First-principles data

According to ωB97X-D3(BJ), gaseous SrMe (name: methylstrontium) has a Sr–C distance of 2.504 Å.